Computed values

Formula	Symmetry	Method	Result
Bi$_{2}$HgNpO$_{8}$	Cmmm, no. 65	r²SCAN	quadrupole coupling size (Hg) 433 MHz; highest NQR line (Hg) 222 MHz
BaRhZn	P4/nmm	r²SCAN	field gradient Vzz (Ba) -1.24 ×10²¹ V/m²; quadrupole coupling size (Ba) 7.07 MHz; highest NQR line (Ba) 3.53 MHz; field gradient Vzz (Rh) 7.50 ×10²¹ V/m²